Simulation summary

Within HSE06@PBE, potassium chloride (KCl) (at a pressure of 1 GPa) is found to have a calculated smallest valence-to-conduction band gap at the same k-point of 6.643 eV. Experimentally, KCl (rock-salt, Fm-3m) at ambient pressure has a band gap of 8.5 eV (approximate).

SnHfGe2 in R3m was studied in PET-OMat-S (machine-learned potential), where its average volume per atom equals 30 Å³/atom.

cubic perovskite strontium titanium oxide was studied in WC (remark: doubtful), where its hole eff. mass (directional harmonic avg.) equals 1.123 m₀.

Within LAK, vanadium mononitride (VN) in F-43m, no. 216 is found to have a calculated band gap of 0.0 eV. Experimentally, VN (NaCl type, Fm-3m) has a band gap of 0 eV (a metal, no gap).